First-principles data

formula  space group  system  method  remark  result
Si3C  Cmcm, orthorhombic  (0 0 1) surface plane, 6.6 Å slab  HSE  doubtful: it includes the strain energy of another functional's geometry  surface formation energy 1.82 J/m^2
SrCa2Ga  P4/mmm  (110) surface, 5.3 Å film  r²SCAN  -  density of states N(E) averaged over approximately E_F ± 0.2 eV 0.772 states/eV per atom
Sr3CaFe4O12  Amm2  K substituting for Sr (site 3 of 3), 1 in 6  r²SCAN  -  density of states N(E) averaged over approximately E_F ± 0.4 eV 0.162 states/eV per atom; degree of spin polarisation around E_F -3.87 %; largest single-site spin moment (m_max) 3.195 μB
GaInCa2N2  P4mm, tetragonal  Al-on-Ga substitution (Al(Ga)), substituted fraction x = 1/4  v2-sregTM  -  density of states N(E) averaged over approximately E_F ± 0.4 eV 0.117 states/eV per atom
CrAlCa2F10  P-1, triclinic  -  HSE  -  heat of formation -3.70 eV atom⁻¹
Zn2HgSSe2  P1, triclinic  -  DFT-LDA  -  calculated E_gap 0.24 eV
NiTiSi  P-62m, hexagonal  (10-10) surface plane, 20.9 Å slab  HISS  -  calculated E_gap 0.00 eV
MgScIr2Ga2  P-3m1  (11-20) surface, 4.3 Å film  GGA-PBEsol  -  surface formation energy 1.67 J/m^2
SnCdO2  P1, triclinic  neutral Sn vacancy defect (Vac(Sn)) (site 1 of 3), 24-atom simulation cell, with respect to the elemental phases  DFT-LDA  doubtful: it includes the strain energy of another functional's geometry  ΔE_f 5.77 eV
AgPdPt2Sc4  R-3m, rhombohedral  neutral antisite Sc on the Pt sublattice (Sc(Pt)), periodic cell with 32 atoms  vdW-DF3-opt2  -  density of states N(E) averaged over approximately E_F ± 0.4 eV 0.864 states/eV per atom
Au6La  C2/c, monoclinic  -  HSE  -  density of states N(E) averaged over approximately E_F ± 0.4 eV 0.309 states/eV per atom
ZnHg2Cd2Se3S2  Cm, monoclinic  -  HSE  -  calculated E_gap 1.00 eV